Computed values

[LAK on r2SCAN geometries] a-InGaZnO4 obtained at a quenching rate of 270 K ps⁻¹, O atom (bonded to 1 In, 2 Ga and 1 Zn; 3.75 Å from the defect) at an O vacancy holding two H (charge 0; as two H on metals; the missing O was bonded to 2 In and 2 Ga; nearest metals Ga at 1.8 Å, In at 2.1 Å, Ga at 2.4 Å, In at 2.5 Å and In at 3.6 Å) (remark: such values missed their lab check; a learned potential made the glass): ¹⁷O quadrupolar coupling constant C_Q = -2.61 MHz